DFT results

When T2-Ta₅SiB₂ is calculated with r²SCAN, the volume is 13.9 Å3/atom.

When the Sc-Zr-Ti-Os compound ScZrTiOs₃ (space group #156) is calculated with r²SCAN, the volume is 16.1 Å3/atom.